Simulation summary

[SevenNet-l3i5 (machine-learned potential)] Ta-Ru-Ir-Al compound TaRuIrAl (Pmmm, #47): bulk modulus B = 254 GPa
[HSE06] MoSi2-type Ni2Ta: calculated electronic band gap = 0.00 eV
[Stillinger-Weber (force field)] ZnHgCd2Se3S (Pmm2, #25), -2.4% biaxial strain in the (001) plane (remark: without LO-TO splitting): highest-frequency Γ mode without LO–TO splitting = 432 1/cm
[PBEsol] gallium aluminum arsenide (Ga2Al3As5) (Cm, #8), -2.4% uniaxial strain along [100], other dimensions held (remark: without LO-TO splitting): highest-frequency Γ mode without LO–TO splitting = 374 1/cm
[HSE06+BSE] Th4N4I3Br (I4mm, #107) (remark: doubtful): binding energy Eb of the lowest-energy direct exciton = 0.426 eV, RI at 589 nm (incl. excitons) = 2.399
[HSE12s] MgHf3N4 (Pm-3m): bulk modulus B = 270 GPa
[HSE06] sodium magnesium antimonide (NaMg4Sb3) (P4/mmm, #123), at 2 GPa (remark: without LO-TO splitting): highest-frequency Γ mode without LO–TO splitting = 291 1/cm
[optB88-vdW] Ti2VRh9 (P-3m1) (remark: doubtful: it includes the strain energy of another functional's geometry): formation energy from the elements = -0.56 eV per atom
[HSE06] Pd-Ag-Zn compound PdAgZn (I4mm, #107) (remark: doubtful: it relaxed to a cell whose proportions differ from the given one's by over 8%): C13 = 103.3 GPa, C33 = 125.5 GPa, C44 = 63.23 GPa, νH = 0.369, longitudinal acoustic velocity (polycrystalline average) = 3.898 km/s, polycrystalline transverse sound velocity = 1.774 km/s
[MS1] Ta-Rh-Ni compound TaRhNi2 (I-4m2, #119): calculated electronic band gap = 0.00 eV
[HSE06] scandium gallium nitride (ScGaN2) (P4/nmm, #129): volume per atom = 10.4 A^3/atom
[r2SCAN] tin silicide (Sn7Si9) (R3m, #160): near-Fermi-level density of states (DOS, window half-width ≈ 0.4 eV) = 0.138 states/eV per atom
[rev-vdW-DF2] Ta-Ti-Mo compound TaTiMo10 (P-1, #2): near-Fermi-level density of states (DOS, window half-width ≈ 0.4 eV) = 0.562 states/eV per atom
[r2SCAN] Hf-Rh-Ag compound Hf4RhAg (P4/mmm, #123): volume per atom = 19.6 A^3/atom
[PBEsol] tantalum silicide (Ta2Si) (I4/mcm, #140): near-Fermi-level density of states (DOS, window half-width ≈ 0.2 eV) = 0.559 states/eV per atom, G_Hill = 115.9 GPa, Young's modulus (Voigt–Reuss–Hill average) = 297.5 GPa, C11 = 355.0 GPa, C12 = 179.4 GPa, C13 = 158.8 GPa
[r²SCAN+D3(BJ)] Na2SiSO6 (R3, #146): electron effective mass = 0.64 m0
[r²SCAN+rVV10] Ta4GeSn3 (P-43m, #215) (remark: doubtful): near-Fermi-level density of states (DOS, window half-width ≈ 0.2 eV) = 0.817 states/eV per atom
[MS-B86bl] Ta3Nb4 (I4/mmm), -0.8% biaxial strain in the (001) plane: volume per atom = 17.7 A^3/atom
[SevenNet-l3i5 (machine-learned potential)] Cs2Ga2As2O (C2/m), +6.75% shear strain between [100] and [010]: softest optical mode frequency at q = 0 (negative if unstable) = 41.75 1/cm
[PBEsol] Al2InNAs2 (I-4m2, #119), +2% biaxial strain in the (001) plane (remark: without LO-TO splitting): highest-frequency Γ mode without LO–TO splitting = 414 1/cm
[rVV10] 2H-WTe2 (P63/mmc, #194), +0.8% biaxial strain in the (0001) plane (remark: without LO-TO splitting): highest-frequency Γ mode without LO–TO splitting = 229 1/cm
[HSE06] Pb2Sn2S3Se (Cm): volume per atom = 26.7 A^3/atom
[HSE06] Hf2CrN3 (Immm), +1.5% biaxial strain in the (001) plane, other dimensions held: near-Fermi-level density of states (DOS, window half-width ≈ 0.2 eV) = 0.177 states/eV per atom, DOS spin polarization near EF = -8.60 %, maximum atom-resolved spin moment = 3.075 μ_B, ΔE vs. the undeformed cell = 8.932 meV per atom, average in-plane stress (σxx + σyy)/2 (tensile > 0) = 6.913 GPa
[rVV10] ReMo2SSe5 (Cm, #8) (remark: without LO-TO splitting): highest-frequency Γ mode without LO–TO splitting = 360 1/cm